When a substitutional titanium impurity at the niobium site (Ti_{Nb}) in indium niobium oxide (InNbO4) in C2/m is calculated with r2SCAN with HSE06 band edges (remark: further charges may be stable), the E_ZPL (electron capture, initial charge 0) is 3.86 eV, the relaxation energy for electron capture in charge state 0 is 1.28 eV, the mean phonon energy of the q → q − 1 electron-capture transition with q = 0 is 59 meV, the lower bound to the Huang-Rhys S factor for electron capture at a centre in charge state 0 is 21.8, the classical activation energy for non-radiative electron capture by a centre of charge 0 is 1.30 eV and the vertical emission energy for radiative electron capture by the 0 state is 2.58 eV. When a substitutional beryllium impurity at the aluminum site (Be_{Al}) in α-Al2O3 is calculated with HSE06, the E_ZPL (electron capture, initial charge 0) is 6.88 eV, the relaxation energy for electron capture in charge state 0 is 1.44 eV, the mean phonon energy of the q → q − 1 electron-capture transition with q = 0 is 79 meV, the lower bound to the Huang-Rhys S factor for electron capture at a centre in charge state 0 is 18.3, the classical activation energy for non-radiative electron capture by a centre of charge 0 is 5.12 eV and the vertical emission energy for radiative electron capture by the 0 state is 5.44 eV.